Crystal & Space group & Theory & Result \\
\hline
CuGeIrS4 & Imma & r2SCAN shifted to the HSE06 gap & refractive index in the long-wavelength limit 3.26; ion-clamped dielectric constant 10.6; refractive index at 589 nm 3.75; zero-frequency electronic birefringence Δn(0) 0.128; birefringence Δn at 589 nm 0.289; absorption threshold for vertical transitions at α = 1 μm⁻¹ 1.58 eV \\
monoclinic Zn3InGaO6 & Cm, #8 & r2SCAN & 46 component of the elastic stiffness tensor in Voigt notation 4.5 GPa \\
KNaPaBr6 & P-31c & r2SCAN+rVV10 & net magnetization 0.036 T \\
Ba2Pd2Pt & Immm & r2SCAN & density of states at the Fermi level with spin-orbit coupling 0.21 per eV per atom \\
tetragonal Y5PtS4 & I4/mmm, #139 & r2SCAN & mean Bader effective charge QB of Y 1.77 e; mean Bader effective charge QB of Pt -2.18 e; mean Bader effective charge QB of S -1.67 e \\
rhombohedral Rb2KPa3S8 & R3m, #160 & r2SCAN+rVV10 & density of states at the Fermi level with spin-orbit coupling 0.29 per eV per atom \\
BaCr5S8 & C2/m & r2SCAN & average atomic basin volume of barium from Bader analysis 25.6 Å³; average atomic basin volume of chromium from Bader analysis 9.8 Å³; average atomic basin volume of sulfur from Bader analysis 23.0 Å³ \\
Y2Pd3ZnSi4 & P-4m2 & r2SCAN & 400–700 nm absorption cross section per volume of a sphere in water in the small-particle limit 18 μm²/μm³; 700–1350 nm absorption cross section per volume of a sphere in water in the small-particle limit 8.2 μm²/μm³ \\
orthorhombic KCo2O4 & Pmmn, #59 & r2SCAN+U & calculated band gap 1.37 eV \\
monoclinic VSb2F8 & C2/c, #15 & r2SCAN+U & splitting between the top valence band and the next same-spin band 0.00 eV \\
Zr2CN & C2/c & r2SCAN & 44 component of the elastic stiffness tensor in Voigt notation 171 GPa; 55 component of the elastic stiffness tensor in Voigt notation 170 GPa; 66 component of the elastic stiffness tensor in Voigt notation 202 GPa; 15 component of the elastic stiffness tensor in Voigt notation -1.3 GPa; 25 component of the elastic stiffness tensor in Voigt notation 0.0 GPa; 35 component of the elastic stiffness tensor in Voigt notation -1.5 GPa \\
CoTi5N6 & C2/m & r2SCAN & density of electronic states at εF 0.35 per eV per atom \\